formula & space group & case & functional & near-Fermi-level density of states (DOS, window half-width ≈ 0.2 eV) [states/eV per atom] \\
\hline
SrCuSe2 & Cmcm & +2.4% biaxial strain in the (001) plane & rVV10 & 0.149 \\
RhPt7 & Fm-3m & - & GAM & 2.169 \\
Sr$_{2}$LaWO$_{6}$ & C2/m & - & AM05 & 0.413 \\
AuAg2S2 & I4/mmm & - & r²SCAN+rVV10 & 0.200 \\